Simulation summary

crystal & space group & case & method & remark & result \\
\hline
LaY$_5$C$_3$Se$_3$ & Cm, No. 8 & - & PET-OMat-S (machine-learned potential) & - & polycrystalline shear wave velocity 3.259 km s⁻¹; elastic-constant Debye temperature T$_D$ 389.6 K \\
LaCoPO & - & slab model of the (100) surface, approx. thickness 10 Å, Nd instead of the outermost La & PBEsol & - & vacuum work function 3.9 eV \\
Zr$_3$Ni (110) surface & Cmcm, No. 63 & 12.3 Å thick film & HSE06 & - & density of states N(E) averaged over approximately E$_F$ ± 0.2 eV 0.645 states/eV per atom \\
ordered Hf$_{0.5}$Ti$_{0.5}$Se$_{1.5}$Te$_{0.5}$ & P2$_1$/m, No. 11 & - & rev-vdW-DF2 & - & density of states N(E) averaged over approximately E$_F$ ± 0.4 eV 0.401 states/eV per atom \\
Zr$_2$Co$_2$Au & P4/mbm, No. 127 & - & r2SCAN & - & lattice parameter along the a axis 7.007 angstrom; c-axis length 3.250 angstrom; ρ$_{calc}$ 10.35 g/cm³; nearest-neighbor distance averaged over all atoms 2.606 angstrom; shortest interatomic distance 2.572 angstrom \\
Y$_3$Cu$_4$SiGe$_3$ & Imm2, No. 44 & - & PBEsol & - & density of states N(E) averaged over approximately E$_F$ ± 0.4 eV 0.244 states/eV per atom; Y$_3$Cu$_4$Si$_4$–Y$_3$Cu$_4$Ge$_4$ mixing energy (Immm endmembers as reference) 3.027 meV atom⁻¹ \\
ordered GeS$_{0.5}$Te$_{0.5}$ (100) surface & P2$_1$/m, No. 11 & 17.3 Å thick film & HSE06 & doubtful: the cells may differ in a second way, such as a distortion that only some of them made, so their differences needn't come from the stated change & surface energy per unit area 0.0 J/m2 \\
ordered In$_{0.4}$Ga$_{0.6}$As$_{0.4}$Sb$_{0.6}$ (100) surface & Imm2, No. 44 & 6.5 Å thick film & r2SCAN & - & electron affinity 4.6 eV \\